Calculations on cubic RuWV$_{2}$ (#225) (under 3 GPa) with LDA (VWN) yield a calculated bandgap of 0.00 eV. Calculations on HfNb2Mo3 (P4/mmm) with OFR2 yield a calculated bandgap of 0.00 eV.